{"compound": "hafnon (HfO4Si)", "system": "Si-Y pair (SiHf–YHf), charge 0, spin 1/2, about Cs symmetry, nucleus: Y with 8 O at 2.20 to 2.50 Å, part of the defect, 2.5 Å from the atom with the most spin", "method": "DD-PBE0 on HSE06 geometries", "remark": "a lower, rearranged state exists", "net spin on the atom (in its Voronoi cell) [electrons]": -0.004}
{"compound": "gaseous CrO(NMe2)2", "system": "name: bis(dimethylamido)oxochromium", "method": "ωB97M-V//ωB97X-D3(BJ)", "remark": "not checked against measurements", "adiabatic electron affinity [eV]": 1.42}
{"compound": "SiO2 (amorphous, surface OH: 4.1 nm⁻²)", "system": "band of the O-H stretch of weakly hydrogen-bonded OH bonded to Si (mixed with the O-H stretch of hydrogen-bonded OH bonded to Si; one mode per cell) at the reacting site before the step O-H* + O-Si(nPr)Cl2* → (O)2Si(nPr)Cl* + HCl (earlier: Si(nPr)Cl3 binds at O-H and loses Cl as HCl), 1.5 nm² surface cell", "method": "r2SCAN+rVV10", "remark": "such values missed their lab check in r2SCAN+rVV10; one small patch, and a learned potential made the glass", "harmonic wavenumber [cm-1]": 3720, "harmonic wavenumber with D in place of H [cm-1]": 2709}
{"compound": "RhSi", "space_group": "Pnma", "system": "free-standing 0.61 nm diameter [100] nanowire, 12 atoms per repeat, as Rh6Si6, 300 K, current along the wire", "method": "PBEsol + non-self-consistent spin-orbit coupling on rescaled r2SCAN geometries", "remark": "not checked against measurements; functionals differ widely on its moments", "ballistic conductance [G₀]": 2.23, "ballistic conductance per cross-sectional area [×10¹⁵ S/m²]": 0.588, "ratio to the bulk's ballistic conductance per area": 4.98, "ratio to the bulk's conductivity (at the same constant relaxation time)": 9.88}
{"compound": "Al(CH3CH(CH2)CH3)2F adsorbed on Al-terminated Ni2Al3(10-11)", "method": "RPBE//rev-vdW-DF2", "remark": "the same calculation in rev-vdW-DF2 missed its lab check on binding energies", "harmonic free energy of adsorption at 10 Pa (200 °C) [eV]": 0.59, "harmonic free energy of adsorption at 10 Pa (300 °C) [eV]": 0.89, "harmonic free energy of adsorption at 10 Pa (400 °C) [eV]": 1.18}
{"compound": "monoclinic Ga2O3", "system": "N-vacancy pair (NO–VO), O sites with 3 Ga ligands, mean bond length 1.91 Å, and 4 Ga ligands, mean bond length 2.01 Å, net spin moment 0 μB when the charge is +1 and 1 μB when it is 0, metastable geometry at charge +1", "method": "HISS", "remark": "one charge is never the lowest (negative U); such values missed their lab check", "vertical photoionization energy (electron release from charge 0) [eV]": 3.17}
{"compound": "amorphous In-Ga-Zn-O (In:Ga:Zn = 4:1:1)", "system": "nearest metal to an H on metal at an O vacancy holding one H (charge -1; with two electrons trapped on metals)", "method": "HSE06 on r2SCAN geometries", "remark": "such values missed their lab check; a learned potential made the glass; most sites may ionize in a larger cell; some sites aren't minima in HSE06; most sites are probably less stable than at charge +1", "size of the quadrupole coupling C_Q of ⁷¹Ga (mean over 4 sites where that is Ga) [MHz]": 17.1, "size of the quadrupole coupling C_Q of ⁷¹Ga (lowest of 4 sites where that is Ga) [MHz]": 9.1, "size of the quadrupole coupling C_Q of ⁷¹Ga (highest of 4 sites where that is Ga) [MHz]": 30.5, "scatter (1σ) of the size of the quadrupole coupling C_Q of ⁷¹Ga (over 4 sites where that is Ga) [MHz]": 10.1}
{"compound": "hexagonal Ti", "space_group": "P63/mmc, hexagonal", "system": "free-standing [0001] nanowire (d = 0.44 nm), alternative magnetic configuration, 4 atoms per period, site moments of up to 0.9 μ_B totaling 2.82 μ_B", "method": "RPBE on rescaled r2SCAN geometries", "remark": "a lower magnetic state may have been missed", "relative energy per 4-atom cell (above its spin state with moments of up to 0.53 μB that sum to 1.63 μB) [eV]": 0.061}
{"compound": "elementary step PF* → F* + P* on the (110) surface of tetragonal MoSi2 terminated by both Mo and Si", "method": "rev-vdW-DF2", "remark": "the saddle is mainly another motion than the bond's breaking", "F-P distance in the transition state (breaking bond) [Å]": 1.72, "magnitude of the transition state's imaginary frequency (rigid slab) [cm-1]": 95, "net Bader charge on the adsorbate in the transition state [e]": -0.98, "zero-point correction to the forward barrier [eV]": -0.01}
{"compound": "transition state for the gas-phase abstraction reaction SiH2I2 + GeH3 → SiH2I + GeH3I", "system": "on the S = 1/2 spin surface", "method": "ωB97X-D3(BJ)", "Si-I distance (breaking bond) [Å]": 2.74, "Si-I Mayer bond order (breaking bond)": 0.62, "Ge-I distance (forming bond) [Å]": 2.65, "Ge-I Mayer bond order (forming bond)": 0.77}
{"compound": "H_i defect in amorphous Ga-Sn oxide, cation ratio Ga:Sn = 1:1", "system": "averaged over sites", "method": "r2SCAN", "remark": "a learned potential made the glass; not checked against measurements; leaves out levels buried in the valence band, so may be too shallow; some of its traps are shallow in r2SCAN, and may ionise in a larger cell", "filled Kohn-Sham defect level relative to the conduction band minimum (charge -1, as a hydroxyl beside two trapped electrons) [eV]": -0.33}
{"compound": "an O vacancy near the interface of orthorhombic Hf0.5Zr0.5O2(100) on amorphous SiO2", "system": "5.7 Å into the amorphous SiO2 from interface 1", "method": "r2SCAN", "remark": "one site in one model; a metastable level in HSE06; includes a wider rearrangement of the stack; the same calculation in HSE06 missed its lab check", "transition level above valence band of orthorhombic Hf0.5Zr0.5O2 (+2/+1) [eV]": 2.53, "transition level above valence band of orthorhombic Hf0.5Zr0.5O2 (+1/0) [eV]": 2.39}
{"compound": "bare molybdenum (110) substrate", "system": "band of the C-H stretch of CH2 bonded to C and two Mo (the lower in wavenumber of 2 such; one mode per cell) at the reacting site after the step Et* → CH2=CH2* + H* (earlier: Et is adsorbed alone), 1.1 nm² surface cell", "method": "PBEsol", "remark": "such values missed their lab check in r2SCAN+rVV10; the product may have lower forms", "harmonic wavenumber [cm-1]": 2540}
{"compound": "amorphous indium-gallium oxide (2:1 In:Ga)", "system": "In atom (bonded to 5 O at 2.10 to 2.17 Å), pristine structure from quench run 4", "method": "r2SCAN", "remark": "such values missed their lab check, which had only other elements; a learned potential made the glass; the sign means little, as η is near 1", "quadrupole coupling C_Q of ¹¹⁵In [MHz]": 201, "field-gradient asymmetry η": 0.99}
{"compound": "substitutional Co on the Al sublattice at the Al3Sc(111)/bilayer graphene coincidence interface", "system": "solute at the most open Al position (substitutional), 0.87 nm² per solute, 3:16 matched surface cells, 30° in-plane twist, 1.8% and 1.8% strain on graphene", "method": "r2SCAN+rVV10", "remark": "not checked against measurements; an idealized interface, with no sites tried inside the graphene", "segregation energy from a substitutional site in bulk Al3Sc (negative if bound) [eV]": 0.61}
{"compound": "zinc-blende ZnS", "space_group": "F-43m", "system": "S on Zn's site, charge +2, Cs symmetry, further mode above the host's phonon bands: the 5th highest of 7 calculated, largest on an S with 4 Zn as neighbours", "method": "r2SCAN", "remark": "the structure may be metastable in r2SCAN; the ground state's spin is unsure; the defect has a further local mode, which wasn't calculated", "harmonic wavenumber [cm-1]": 369}
{"compound": "In on Al's site near the interface of amorphous Al2O3 on amorphous InGaZn4O7", "system": "1.7 Å into the amorphous Al2O3 from interface 2, at a site bonded to 5 O, Fermi level at the VBM of amorphous InGaZn4O7, against tetragonal In and fcc Al", "method": "HSE06", "remark": "one site in one model; a hybrid's energy for a metal is a doubtful reference; not checked against measurements", "formation energy (charge 0) [eV]": 4.24}
{"compound": "amorphous In-Ga oxide (In:Ga = 1:1)", "system": "H atom (neighbours In at 1.80 Å (which has 4 O); nearest O at 2.64 and 2.75 Å) at an O vacancy with one H 2.6 Å away (charge -1; as H on metal; the missing O was bonded to 2 In and 1 Ga; the metals nearest to the vacant site are Ga at 1.6 Å, In at 1.9 Å, In at 2.0 Å, Ga at 3.6 Å and In at 3.7 Å)", "method": "r2SCAN", "remark": "such values missed their lab check, which had only other elements; a learned potential made the glass; metals trap two of the electrons, and in HSE06 such forms are almost never as stable as charge +1", "quadrupole coupling C_Q of ²H [MHz]": 0.047, "field-gradient asymmetry η": 0.01}
{"compound": "a free-standing (100) film of 6 cation layers cut from β (C2/m) Ga2O3", "system": "indexed on a 12.2 × 3.0 × 5.8 Å cell, 2×1 cell, bare, doped with 1 Mg for Ga and 1 interstitial H per 35 Å² cell, dopants in the outermost cation layer", "method": "LDA on r2SCAN+rVV10 geometries", "remark": "not checked against measurements", "solution energy (taking up rock-salt MgO and H2O and giving off β-Ga2O3) [eV per Mg]": -0.589, "change on doping in the vacuum-level step (face near the dopants minus far face) [eV]": -1.15}
{"compound": "cubic gallium antimonide GaSb", "space_group": "F-43m, cubic", "system": "tensile axis ∥ [110], all other σij = 0", "method": "r2SCAN", "volume change (at 15% tensile strain) [%]": 6.9, "volume change (at 17.5% tensile strain) [%]": 7.7, "volume change (at 20% tensile strain) [%]": 8.0, "volume change (at 20.6% tensile strain) [%]": 7.8, "volume change (at 21.2% tensile strain) [%]": 7.6, "volume change (at 22.5% tensile strain) [%]": 7.2}
{"compound": "bare θ-TaN(0001), ending in Ta", "system": "Mo atom (in F4Mo; bonded to 4 F, and to Ta of the surface) of reacted MoF6 (split into F4Mo (on Ta) and 2 × F (on Ta)), surface concentration Γ = 1.12 nm⁻²", "method": "r2SCAN ΔSCF on r2SCAN+rVV10 geometries", "remark": "its lab check passed, but had no case like this; the surface is metastable, as it has a lower form; its calibration, in a metal, may not carry over; other products may be lower; less sure for a transition metal in a compound", "core-level Mo 3d5/2 binding energy (from the Fermi level, calibrated to one measured line) [eV]": 229.22}
{"compound": "amorphous In-Ga-Zn-O (In:Ga:Zn = 2:1:3)", "system": "metal atom (of those within 4 Å) whose 1s level changes most at interstitial H (charge +1)", "method": "r2SCAN ΔSCF", "remark": "not checked against measurements; a learned potential made the glass; without the cell's charged background, about 0.2 eV higher per unit of positive charge; some sites include a lasting rearrangement of the glass", "core-level Ga 2p binding-energy shift (relative to its element's mean in the defect-free film, mean over 4 sites where that is Ga) [eV]": 0.14, "core-level Ga 2p binding-energy shift (relative to its element's mean in the defect-free film, lowest of 4 sites where that is Ga) [eV]": -0.16, "core-level Ga 2p binding-energy shift (relative to its element's mean in the defect-free film, highest of 4 sites where that is Ga) [eV]": 0.34, "core-level In 3d binding-energy shift (relative to its element's mean in the defect-free film, mean over 12 sites where that is In) [eV]": 0.21, "core-level In 3d binding-energy shift (relative to its element's mean in the defect-free film, lowest of 12 sites where that is In) [eV]": -0.49, "core-level In 3d binding-energy shift (relative to its element's mean in the defect-free film, highest of 12 sites where that is In) [eV]": 0.66}
{"compound": "Al(CH3CH(CH2)CH3)2Cp adsorbed on Al/Cu-terminated η2-CuAl(001) (axes b < c < a)", "method": "rev-vdW-DF2", "remark": "this method missed its lab check on binding energies; an adsorbate's ring lies on the surface, and has nearly left its metal", "harmonic free energy of adsorption at 10 Pa (200 °C) [eV]": -0.19, "harmonic free energy of adsorption at 10 Pa (300 °C) [eV]": 0.15, "harmonic free energy of adsorption at 10 Pa (400 °C) [eV]": 0.49}
{"compound": "cleavage of the Si–O bond in Si(CH3)(OH)2-OSiH3, a molecular model of low-k organosilicate glass, by aqueous HF", "system": "2 additional explicit water molecules, 1 M etchant, associative mechanism", "method": "B3LYP-D4/C-PCM", "remark": "this method missed its lab check", "Gibbs energy rise at 25 °C (between the two points that set ωB97M-V's barrier) [kJ/mol]": 82.3}